According to r2SCAN+rVV10, CsAsS [R-3] has a calculated E_g of 1.42 eV. At the HSE level, Y16In15AlO48 [P-1] shows a calculated E_g of 4.43 eV. According to r²SCAN, PrBO3 [Pnma] (remark: 4f levels left out) has a calculated E_g of 5.21 eV. At the r²SCAN level, Nb4MoS4 [I4/m] shows a calculated E_g of 0.00 eV. At the HSE level, LiCuO2 [Cmcm] shows a calculated E_g of 2.27 eV. According to HSE, ZnZr8N4 [I4/m] has a calculated E_g of 0.00 eV. According to HSE, Ga4As2O9 [P2/m] has a calculated E_g of 4.29 eV. At the r²SCAN level, TiVMo [P3m1] shows a calculated E_g of 0.00 eV. According to r²SCAN, RbLiO2 [P21/c] has a calculated E_g of 3.04 eV. According to r2SCAN+rVV10, BaLaYSnOS [P4/mmm] has a calculated E_g of 0.00 eV. At the PBE0 level, ThB2O5 [P321] shows a calculated E_g of 7.23 eV. According to DD-r2SCANH with spin-orbit coupling, MoTe6O6F30 [P-1] has a calculated E_g of 6.62 eV. According to HSE, CsAg2I3 [P21] has a calculated E_g of 3.21 eV. At the r2SCAN+rVV10 level, CuHg3Br7 [R-3] shows a calculated E_g of 0.78 eV. At the r²SCAN level, Ti5TaPd8 [P4mm] (without spin polarization) shows a calculated E_g of 0.00 eV. According to HSE, ZnO [I4/m] has a calculated E_g of 2.80 eV. In experiments on ZnO (phase not stated), the band gap is 3.35 eV (bulk literature value).